Rb2NaBi (space group #63) by DFT (PBEsol) => a-axis lattice constant 5.791 Å, length of lattice vector b 10.00 Å, cell parameter along the c axis 11.72 Å, density ρ 3.941 g/cm³, mean nearest-neighbour distance 3.586 Å, mean bond length at the Bi site for 3-fold coordination 3.339 Å